First-principles data

We ran PBEsol on VMnCoPt [Pmmm] (remark: doubtful) and found that its magnetization M is 0.32 Bohr magnetons per atom.
When Fe6CoSi [P4/mmm] (+1% biaxial strain in the (110) plane) is calculated with PBEsol, the magnetization M is 1.77 Bohr magnetons per atom.